Within rev-vdW-DF2//r2SCAN+rVV10, the reaction AsH2C(CH3)3(g) → AsHC(CH3)3* + H* (dissociative adsorption) at the two atoms of one dimer (bare As and bare As) on clean GaAs(001) β2(2×4) (the dimer is a top one, 2.55 nm² cell) (remark: r2SCAN+rVV10 missed its lab check on barriers; a higher saddle may lie on the way) is found to have an apparent barrier referenced to separated reactants of 1.44 eV and a barrier for the reverse reaction of 0.45 eV.

Within r2SCAN ΔSCF on r2SCAN+rVV10 geometries, an N atom (in a molecule with no bond to the surface; bonded to 2 C and Ta; N-C 1.45 Å, N-Ta 1.98 Å) of intact adsorbed Ta(NMe2)5 on Si(100)-(2×1), with one H on each dimer atom (coverage 0.85 per nm²) (remark: not checked against measurements) is found to have a core-level N 1s binding-energy shift (relative to N bonded to 2 C and Ta in gaseous Ta(NMe2)5, 1.45, 1.45 and 1.98 Å from its heavy neighbours) of -0.65 eV, an initial-state part of the N 1s shift (relative to N bonded to 2 C and Ta in gaseous Ta(NMe2)5, 1.45, 1.45 and 1.98 Å from its heavy neighbours) of 0.23 eV and a final-state (screening) part of the N 1s shift (relative to N bonded to 2 C and Ta in gaseous Ta(NMe2)5, 1.45, 1.45 and 1.98 Å from its heavy neighbours) of -0.88 eV.

Cobalt substituting for hafnium in HfZrO4 in Pc (polar orthorhombic phase, Hf and Zr in alternate (001) planes, charge -2, spin 3/2, about C1 symmetry, nucleus: Zr with 7 O at 1.98 to 2.29 Å, 3.6 Å from the atom with the most spin) was studied in DFT-HSE06 (remark: hardly checked against measurements for such a metal; the isotropic part lacks core polarization), where its ⁹¹Zr dipolar hyperfine term T (A∥ = a_iso + 2T) equals 0.18 MHz.

Within DFT-r2SCAN, an O atom (bonded to 1 In, 2 Ga and 1 Zn; 3.58 Å from the defect) at an O vacancy (charge +2; the missing O was bonded to 2 Ga and 1 Zn; nearest metals Zn at 2.1 Å, Ga at 2.4 Å, Zn at 2.9 Å, Ga at 2.9 Å and In at 3.1 Å) in amorphous InGaZnO4 (remark: not checked against measurements; a learned potential made the glass; without the cell's charged background, about 0.2 eV higher per unit of positive charge; with the core hole its sign may differ) is found to have a ΔE_B(O 1s, initial state) with respect to the pristine-film O average of 0.42 eV and an initial-state O 1s core-level binding energy shift relative to the same atom in the defect-free structure of 0.10 eV.

Within PBEsol on HSE06 geometries, aluminum substituting for yttrium adjacent to aluminum substituting for yttrium in cubic Y2O3 (charge +1, spin 1/2, on the Y site with 6 O at a mean 2.28 Å and the Y site with 6 O at a mean 2.28 Å, about C1 symmetry, nucleus: O with 1 Al at 1.97 Å and 2 Y at 2.50 to 2.52 Å, with the most spin) (remark: a lower, rearranged state exists) is found to have a ¹⁷O isotropic hyperfine coupling constant of -26.1 MHz, an anisotropic ¹⁷O hyperfine coupling constant b (A∥ = a + 2b) of -94.1 MHz, a quadrupolar coupling constant χ of oxygen-17 of -9.64 MHz and a ∫(ρ↑ − ρ↓) dV over the atom's Voronoi cell of 0.639 electrons.

The reaction Hf* + 4 F* + 2 pyridine(g) → Hf vacancy + HfF4(py)2(g) (py = pyridine) at a top Hf atom (originally bonded to 6 F) on amorphous-phase HfOF2 (1.39 nm² cell) was studied in rev-vdW-DF2//r2SCAN+rVV10 (remark: not checked against measurements; one site of one small amorphous model), where its overall ΔE per removed atom equals 0.25 eV.

An ordered monolayer of the thiol C8H18S (R-SH → RS* + ½ H2, R = octyl) on pristine Pd(111) (4.36 molecules per nm², 2 per cell) was studied in rev-vdW-DF2 (remark: r2SCAN+rVV10's magnetism here may be an artefact), where its n(gauche) for the tail bonds equals 0 per cell, its average number of bonds to the surface equals 2.5 per molecule and its mean molecule–substrate sulfur–palladium bond distance equals 2.39 angstrom.

Al(C2H5)3 on Al/Rh-terminated RhAl(110) in the presence of preadsorbed chlorine (5.9 × 10¹⁴ atoms/cm²) (1.01 nm² cell) was studied in RPBE//rev-vdW-DF2 (remark: the same calculation in rev-vdW-DF2 missed its lab check on clean surfaces; the layer rearranges into a higher form than its reference, and a lower one may exist; it may split as it lands; it binds differently on the clean surface), where its E_ads − E_ads(clean surface), positive if weaker equals 0.91 eV.

the gas-phase proton-transfer reaction MoCl2F2 + HF → MoClF3 + HCl was studied in CCSD(T)//ωB97X-D3(BJ) (remark: the same calculation in ωB97M-V missed its lab check on transition metals' reaction enthalpies), where its ΔH_rxn at 298 K equals 17.9 kJ mol⁻¹.

Arsenic substituting for oxygen in B-Nb2O5 in C2/c (on the 8f site with 2 Nb neighbours at a mean 1.94 Å, with the pure elements as reservoirs) was studied in r2SCAN with HSE06 band edges (remark: a lower state may be missing; an unsure finite-size correction; not checked against measurements), where its formation energy for E_F in the middle of the band gap equals 0.71 eV and its stable charge state q at midgap E_F equals 7 e.

Within PBE0-D3(BJ) on r2SCAN+rVV10 geometries, one H2O molecule in amorphous As2Se3 (at one cell's lowest site, centred 3.02 Å from the nearest atom of the undisturbed glass, closest contact H to Se 2.50 Å) (remark: not checked against measurements; a learned potential made the glass) is found to have a ΔE_sol (free gas → dissolved state, negative if exothermic) of -0.58 eV.

Within DFT-r2SCAN, an O atom (bonded to 2 In and 2 Ga; 3.31 Å from the defect) at an O vacancy (charge 0; the missing O was bonded to 2 In and 1 Ga; nearest metals In at 1.9 Å, In at 2.1 Å, Ga at 2.1 Å, In at 3.4 Å and In at 3.5 Å) in In-Ga-O in the amorphous phase (In:Ga at. ratio 3:1) (remark: such values missed their lab check; a learned potential made the glass; it may ionize in a larger cell) is found to have a nuclear quadrupole coupling constant C_Q of ¹⁷O of 3.09 MHz and an asymmetry η_Q of the quadrupole coupling tensor of 0.65.

the aqueous cleavage of the Si-O bond of Si(OSiH3)2(O⁻)-OSiH3 (a cluster model of SiO2 in an alkali) by water (3 further explicit waters, in pure water, associative path) was studied in PBE0-D3(BJ)/SMD//B3LYP-D4 (remark: this method missed its lab check; the change with temperature is unreliable), where its lg(k/s⁻¹) per bond from Eyring theory in pure H2O at 80 °C equals 1.0 and its lg(k/s⁻¹) per bond from Eyring theory in pure H2O at 160 °C equals 2.9.

SiHCl3 adsorbed on Si-terminated ZrSi2(021) (axes c < a < b) was studied in rev-vdW-DF2 (remark: this method missed its lab check on binding energies), where its adsorption Gibbs free energy ΔG_ads(T, p) at T = 200 °C and p = 10 Pa, harmonic approximation equals 0.80 eV, its adsorption Gibbs free energy ΔG_ads(T, p) at T = 300 °C and p = 10 Pa, harmonic approximation equals 1.03 eV and its adsorption Gibbs free energy ΔG_ads(T, p) at T = 400 °C and p = 10 Pa, harmonic approximation equals 1.26 eV.

Within B3LYP-D4/C-PCM, the TS1 structure for attack of HF on MoO2(OH)-OMoO2OH (a molecular model of MoO3) leading to Mo–O cleavage in water (no further explicit waters, etchant at 1 mol/L, a path on which the metal first binds the new group; at this point: Mo-F forms and H transfer) is found to have a Mo(central)–O(leaving) bond length of 1.989 angstrom, an imaginary frequency magnitude of 453 1/cm, a length of the partially formed Mo-F bond of 2.235 angstrom and an angle between the incoming and leaving groups at the reaction center of 79 degrees.

Within r2SCAN+rVV10, a C atom (in C5H12AlO; bonded to 3 H and Al) of reacted AlMe2(OiPr) (split into C5H12AlO (on Ta) and H (on Ta)) on pristine Ta(110) (coverage 0.81 per nm²) (remark: other products may be lower) is found to have a bond length d(C-H) of 1.09 angstrom, a bond length d(C-Al) of 1.96 angstrom and a height h above the top non-H atom of the adsorbate-free slab of 4.1 angstrom.

The etch step (*O)3Si(OH) + HF(g) + NH3(g) → (*O)2SiF(OH) + *OH + NH3(g) (HF breaking the Si-O back bond, with NH3 as the proton's relay) on OH-covered SiO2 (101) surface (α-cristobalite model) with 4.9 (Si-O)3Si-OH groups per nm² (1.63 nm² cell) was studied in rev-vdW-DF2//r2SCAN+rVV10 (remark: r2SCAN+rVV10 missed its lab check on barriers; a barrierless path may exist; a higher saddle may lie on the way; the product is barely a minimum; the saddle covers only a later part of the step; the saddle covers only part of the step), where its E_TS − E_products(ads) equals 0.00 eV.

Within RPBE//rev-vdW-DF2, the reaction 5 TaCl5(g) + 7/2 H2(g) + 6 NH3(g) → Ta5N6(s) + 25 HCl(g) (remark: this method missed its lab check, putting depositions too far uphill) is found to have an electronic energy change of the reaction, ΔE of 13.31 eV, a free energy change of the reaction at 200 °C, 1 bar of each gas of 5.53 eV, a free energy change of the reaction at 300 °C, 1 bar of each gas of 4.29 eV and a free energy change of the reaction at 400 °C, 1 bar of each gas of 3.02 eV.

The reaction Si-F + H2S → Si-SH + HF of one molecule with one Si-F bond in FSG dielectric (SiOF) with [F] = 7 at.% (Si36F8O68) (at one 1.58 Å bond picked as typical, with the attacked Si bonded to F at 1.58, O at 1.60, O at 1.62 and O at 1.62 Å, and the leaving F to 1 Si) was studied in transition-state theory on r2SCAN+rVV10 (remark: not checked against measurements; the glass is a bond-switching model; no tunnelling or back reaction), where its log10(A/s⁻¹) at 25 °C (ZPE term included in A) equals 12.2, its base-10 logarithm of the unimolecular rate constant in s⁻¹ for reaction of the pre-reactive complex at 400 °C equals -5.0, its log10 of the number of reactions per bond per second at 400 °C when equilibrated with the gas at 1 bar equals -8.3, its log10(A/s⁻¹) at 400 °C (ZPE term included in A) equals 11.6, its base-10 logarithm of the unimolecular rate constant in s⁻¹ for reaction of the pre-reactive complex at 900 °C equals 1.9 and its log10 of the number of reactions per bond per second at 900 °C when equilibrated with the gas at 1 bar equals -2.4.

Magnesium substituting for silicon in 3C-SiC (3C polytype, charge -1, spin 1/2, about C3v symmetry, nucleus: Si with 4 C at 1.88 to 1.89 Å, 4.59 Å from the atom with the most spin, mean of 3 alike) was studied in DFT-HSE06 (remark: the isotropic part lacks core polarization), where its ²⁹Si isotropic hyperfine coupling constant equals -2.29 MHz and its anisotropic ²⁹Si hyperfine constant b (A∥ = a + 2b) equals -1.31 MHz.

EtOH adsorbed on bare GaSb(110) (coverage 0.63 per nm², intact) was studied in HSE06-D3//r2SCAN+rVV10 (remark: the same calculation in r2SCAN+rVV10 missed its lab check), where its energy of adsorption, negative when adsorption is favorable equals -0.98 eV.

Within transition-state theory on ωB97M-V//r2SCAN+rVV10, the ligand transfer F* + B(OCH3)3 → OCH3* + BF(OCH3)2, which hands OCH3 to a top La atom (originally bonded to 9 F) on (0001) LaF3 surface (1.33 nm² cell) (remark: r2SCAN+rVV10 missed its lab check on barriers; a higher saddle may lie on the way; a lower path may exist; the products lie above the transition state; the saddle covers only a later part of the step) is found to have a log10 r (r in s⁻¹ per free site) from the gas phase at 1 Torr, 250 °C of -1.0, a log10 r (r in s⁻¹ per free site) from the gas phase at 1 Torr, 350 °C of -1.0, a lg(k/s⁻¹) at 150 °C, reactant already adsorbed of -1.5, a lg(k/s⁻¹) at 250 °C, reactant already adsorbed of 1.3 and a lg(k/s⁻¹) at 350 °C, reactant already adsorbed of 3.1.

Within PBEsol ΔSCF on HSE06 geometries, a C atom (bonded to 2 H at 1.08 to 1.09 Å and 2 Si at 1.95 to 1.98 Å; bonded to the added H; 0.7 Å into the amorphous SiO2 from the interface at the Si face (0001) of 4H-SiC) at interstitial H (charge 0; spin moment 1 μB; 1.2 Å into the amorphous SiO2 from the interface at the Si face (0001) of 4H-SiC) in a stack of SiO2 on 4H-SiC(0001) and (000-1) (remark: atoms' shifts narrowly missed their lab check; one small model of the interface; the mean of any spin-split line; includes this model's interface dipole) is found to have a C 1s CLS vs. the mean BE inside defect-free 4H-SiC of 0.15 eV.

Within RPBE on r2SCAN geometries, the recoil ejection of MoO from the surface of monolayer of MoS2, then modified (S replaced by 2 O: 8.6 per nm²) (kick along the outward normal to the group MoO as a whole with ligands that it shared with its neighbours, which has 3 Mo-S, 3 Mo-O and 1 O-Mo bonds to the surface and whose Mo lies 3.35 Å below the highest atom, 1.40 nm² cell at 0 K) (remark: not checked against measurements) is found to have an energy cost of removing a neutral MoO group with both fragment and surface held rigid of 11.34 eV.